{"formula": "BaPd₂Ga₂Al", "sg": "Cmcm", "xc": "r²SCAN", "unscreened Drude plasma energy [eV]": 3.57, "smallest principal Drude plasma energy ħω_p [eV]": 3.40, "energy of the lowest plasmon mode [eV]": 11.92, "plasmonic quality factor −ε_1/ε_2 at 633 nm": 0.28, "solar absorptance α_s (opaque) [%]": 41, "luminous transmittance T_lum for a 10 nm thin film [%]": 32}
{"formula": "cristobalite-type boron arsenate", "sg": "I4̄", "xc": "r²SCAN", "average QTAIM charge of B [e]": 2.45, "average QTAIM charge of As [e]": 2.92, "average QTAIM charge of O [e]": -1.34}